Q: What does PET-OMat-S (machine-learned potential) give for Cd2HgSe3 (P3m1)?
A: The average volume per atom is 30.2 Å3/atom.

Task: estimate the vdW-DF result for triclinic In2AlGa2As5 (No. 1).
Answer: average volume per atom 27.6 Å3/atom

Q: What does DFT (PBE) give for cubic SnSi3Ge4 (No. 215)?
A: The average volume per atom is 23.8 Å3/atom.

Task: estimate the DFT (PBEsol) result for orthorhombic Au4PbSiP4 (No. 38).
Answer: average volume per atom 19.8 Å3/atom